MgCu2/6H-SiC(000-1) was studied in r2SCAN, where its areal energy density of the interface equals 1.55 J m⁻².
Within r²SCAN+rVV10, a R-3c Ni3C(11-23)/P2/c InNbO4(010) stack is found to have a closest atomic contact across the interface of 1.93 angstrom and an interface dipole Δ of 0.73 eV.
Within r²SCAN+rVV10, a P-4m2 HgCdTe2(100) [zincblende (110)]/F-43m SiGe(110) stack is found to have a work of separation of 1.23 J m⁻², a closest atomic contact across the interface of 2.43 angstrom and an interface dipole Δ of -0.50 eV.
TiNi2Ga/BeTe(110) was studied in r²SCAN with HSE06 band edges (remark: this method failed its lab check), where its n-type Schottky barrier height equals 1.57 eV and its p-type Schottky barrier height equals 0.84 eV.